First-principles data

formula; space group; system; method; remark; calculated smallest direct gap [eV]; lab value
In3Ga2Al3N8; P3m1; -; PBE; -; 0.519; -
ordered GaTe0.25Se0.75; P3m1; ε_[0001] = -0.5%, uniaxial; r2SCAN+D3(BJ); -; 0.810; -
Bi3SbSe3Te3; Cm; +3% biaxial strain parallel to (001); PBEsol; doubtful: the gap is so narrow that the bands may be crossed or inverted; 0.095; -
Ge2ZrTiO6; Amm2; -; LDA; -; 2.366; -
SnSiO4; P21212; -; GW (G0W0 from PBE); -; 4.476; -
BaSrZr2O6; Fm-3m; -; PBE; -; 3.247; -
ordered In0.5Al0.5Sb; Pmn21; -0.75% biaxial strain parallel to (100); PBE; -; 0.272; -
zincblende zinc(II) sulfide; -; -0.5% biaxial strain parallel to (111); mBJ; -; 3.804; unstrained ZnS (sphalerite, F-43m): band gap = 3.6 eV